DFT results

Crystal  Space group  System  Method  Result
Cr2Mn3Al  #123  -1.5% biaxial strain in the (001) plane  LDA  atomic volume 11 A^3/atom
Hf2TiTe6  #148  -  r2SCAN  N(E) within ~0.2 eV of EF 0.326 states/eV per atom